Task: estimate the r²SCAN result for a (0001) slab of Ti8Ga2C4Bi3 (R3, No. 146) (slab: large).
Answer: chlorine adsorption energy calculated with the r²SCAN functional 0.18 eV, adsorption energy of OH calculated with the r²SCAN functional -1.88 eV and r2SCAN adsorption energy of Cl relative to that of OH 2.06 eV

Task: estimate the r²SCAN result for a (001) slab of Cu2Al intermetallic (Cmcm, No. 63) (slab: large).
Answer: chlorine adsorption energy calculated with the r²SCAN functional -0.91 eV